Computed values

Zr3ScC (Pm-3m, no. 221) | HSE06 | lowest ω_opt(Γ) (< 0 if imaginary) 105.1 1/cm
Pd3ZrB (Pm-3m, no. 221) | PBEsol | lowest ω_opt(Γ) (< 0 if imaginary) -84.70 1/cm
Ba2CaO3 (C2/c) | PBEsol | lowest ω_opt(Γ) (< 0 if imaginary) 45.24 1/cm | mean clamped-ion dielectric constant 4.070 | n∞ (orientational average) 2.017
CdNaKSe2 (I-4m2, no. 119) | LDA | lowest ω_opt(Γ) (< 0 if imaginary) 66.81 1/cm
Al3InP2Sb2 (P-4m2, no. 115) | PBEsol | lowest ω_opt(Γ) (< 0 if imaginary) 54.25 1/cm
scheelite-type calcium tungstate, +2% uniaxial deformation along [001], cell otherwise fixed | PBEsol | lowest ω_opt(Γ) (< 0 if imaginary) 73.85 1/cm | mean clamped-ion dielectric constant 3.864 | n∞ (orientational average) 1.966 | birefringence (ne − no) 0.021; vs observed: unstrained CaWO4 (I41/a): electronic permittivity = 3.5 (single crystal, along c); unstrained CaWO4 (scheelite, I41/a): refractive index = 1.918 (at 589 nm), size of the birefringence = 0.016 (single crystal, at 589 nm)
AlInPBi (Pmm2, no. 25) | LDA | lowest ω_opt(Γ) (< 0 if imaginary) 45.30 1/cm
IrTa3 (Pm-3n, no. 223), in the unit cell of Mo3Ir | r²SCAN | lowest ω_opt(Γ) (< 0 if imaginary) 111.7 1/cm
ZnVSc2N (P4/mmm, no. 123) | PBEsol | lowest ω_opt(Γ) (< 0 if imaginary) 121.0 1/cm
CuIn2O4 (I4/mmm, no. 139) | r²SCAN | lowest ω_opt(Γ) (< 0 if imaginary) -222.4 1/cm
tin monosulfide (P63mc, no. 186), in the unit cell of SnSe | rVV10 | lowest ω_opt(Γ) (< 0 if imaginary) 17.01 1/cm
SiGeCl4 (Pmn21, no. 31), (100)-plane biaxial strain: +1% | rVV10 | lowest ω_opt(Γ) (< 0 if imaginary) 15.66 1/cm
Cs4Br3I (Cmmm, no. 65) | PET-MAD-S 1.6 (machine-learned potential) | lowest ω_opt(Γ) (< 0 if imaginary) 21.30 1/cm
HfSc2In (P4/mmm, no. 123) | HSE06 | lowest ω_opt(Γ) (< 0 if imaginary) 97.91 1/cm
TaRhBa2O6 (Fm-3m, no. 225) | PET-MAD-S 1.6 (machine-learned potential) | lowest ω_opt(Γ) (< 0 if imaginary) 126.3 1/cm | orientation-averaged phonon thermal conductivity at 300 K 9.354 W/m·K | isotropic average of the lattice thermal conductivity tensor at 300 K in the absence of isotopic disorder 9.393 W/m·K
SnGe3Si6 (Imm2), +3% biaxial strain in the (100) plane | GFN1-xTB (tight binding) | lowest ω_opt(Γ) (< 0 if imaginary) 46.31 1/cm
SrBaFr2F6 (Fm-3m, no. 225), (111)-plane biaxial strain: -1% | HISS | lowest ω_opt(Γ) (< 0 if imaginary) -71.13 1/cm
SnSrS2 (P4/mmm, no. 123) | PBEsol | lowest ω_opt(Γ) (< 0 if imaginary) -104.4 1/cm
Rh3Nb2W (P4/mmm, no. 123) | r²SCAN | lowest ω_opt(Γ) (< 0 if imaginary) 78.34 1/cm
Ga3Zn2Ca (P6/mmm, no. 191) | HSE06 | lowest ω_opt(Γ) (< 0 if imaginary) 46.13 1/cm
InAl4P3Se3 (Pmm2, no. 25) | PBEsol | lowest ω_opt(Γ) (< 0 if imaginary) 44.09 1/cm
GaCuLaCa (F-43m, no. 216) | PBEsol | lowest ω_opt(Γ) (< 0 if imaginary) 72.10 1/cm | dimensionless electron–phonon coupling λel-ph 0.641 | electronic mean free path ℓ at 300 K 3.712 nm
InAuS2 (R-3m, no. 166) | PET-OMAD-S (machine-learned potential) | lowest ω_opt(Γ) (< 0 if imaginary) 64.39 1/cm
Hg3AsClI2 (Pm, no. 6) | PBEsol+SOC | lowest ω_opt(Γ) (< 0 if imaginary) 19.76 1/cm
SnGe3C2 (Cm, no. 8), at a pressure of 2 GPa | SevenNet-0 (machine-learned potential) (remark: doubtful: it relaxed to a cell whose proportions differ from the given one's by over 8%) | lowest ω_opt(Γ) (< 0 if imaginary) 51.95 1/cm
Hf2Mn3Fe (R-3m), -1% uniaxial strain along [0001] | SevenNet-l3i5 (machine-learned potential) | lowest ω_opt(Γ) (< 0 if imaginary) 99.03 1/cm
BiMg2Sr4AsSb2 (Pm, no. 6), in the unit cell of Ba4Mg2BiAsSb2 | PET-MAD-S 1.6 (machine-learned potential) | lowest ω_opt(Γ) (< 0 if imaginary) 38.11 1/cm
AlY2N3 (Immm, no. 71), (010)-plane biaxial strain: +1.6% | PBEsol | lowest ω_opt(Γ) (< 0 if imaginary) -266.2 1/cm
Ni2YSi2 (I4/mmm, no. 139), (110)-plane biaxial strain: +2%, cell clamped out of plane | PBEsol | lowest ω_opt(Γ) (< 0 if imaginary) 127.2 1/cm
ZrTeHCl (R3m, no. 160) | r2SCAN+D3(BJ) | lowest ω_opt(Γ) (< 0 if imaginary) 136.1 1/cm
MgSc2Ru (P4/mmm) | r²SCAN | lowest ω_opt(Γ) (< 0 if imaginary) 137.4 1/cm
L12 AgPt3, uniaxially strained by -0.8% along [001] | PET-OMat-S (machine-learned potential) | lowest ω_opt(Γ) (< 0 if imaginary) 109.0 1/cm